First-principles data

Within scalar-relativistic r2SCAN, an isolated Ti⁰–Ni⁰ atom pair (lowest electronic state found, classical scattering by the repulsive part of the potential, Ni striking Ti at rest, by laboratory energy) (remark: not checked against measurements) is found to have a nuclear stopping cross section at 223 eV of 328 eV Å², a nuclear stopping cross section at 668 eV of 610 eV Å², a nuclear stopping cross section at 2226 eV of 1110 eV Å² and a nuclear stopping cross section at 6679 eV of 1720 eV Å².